{"formula": "Mo2C", "sg": "Pbcn", "case": "Re on Mo's site, rich limits set by the pure elements or spontaneous vacancies, ignoring other compounds", "xc": "r²SCAN", "remark": "not checked against measurements", "heat of solution of bulk rhenium at the Mo-rich limit [eV]": 0.54, "heat of solution of bulk rhenium at the C-rich limit [eV]": 0.29}